HISS run on substitutional P at the Si site near the interface between SiO2 and the polar faces of 4H-SiC, 2.3 Å into the amorphous SiO2 from interface 2, the C face, (000-1), of 4H-SiC against SiO2, at a site bonded to 1 C + 3 O (remark: one site in one model; its depth differs with its charge; the same calculation in HSE06 missed its lab check) finished: transition level above valence band of 4H-SiC (+1/-1) = 3.59 eV